Calculated properties

compound, system, theory, remark, maximum gap diameter in the layer after loss of its most weakly bound molecule [angstrom], fraction of surface area covered by the molecules' vdW spheres, maximum pinhole diameter [angstrom], average height of each molecule's highest atom above the surface [angstrom]
amorphous HfO₂ bearing 6.7 fluorine atoms per square nanometer, "full inhibitor layer of butanethiol (bound by BuSH + F* → C4H9S* + HF), in-plane cell area 1.19 nm², areal density of 4.2 molecules/nm²", r2SCAN+rVV10, one patch of a glass that a learned potential made; sensitive to the site; the full layer is unfavourable at 200 °C and 100 Pa; the slab has a lower form; this layer may not form, 3.6, 0.96, 1.1, 4.4